Calculated properties

According to PBE+D3(BJ), ordered InSb$_{0.5}$As$_{0.5}$ [P$\bar{4}$m2] has an energy of mixing from InAs and InSb in the F-43m structure of 20.44 meV/atom.
At the DFT-HSE06 level, ordered InSb$_{0.75}$As$_{0.25}$ [P$\bar{4}$3m] (remark: doubtful: it includes the strain energy of another functional's geometry) shows an energy of mixing from InAs and InSb in the F-43m structure of 16.25 meV/atom.
According to DFT-PBE, ordered InSb$_{0.25}$As$_{0.75}$ [P$\bar{4}$3m] has an energy of mixing from InAs and InSb in the F-43m structure of 16.75 meV/atom.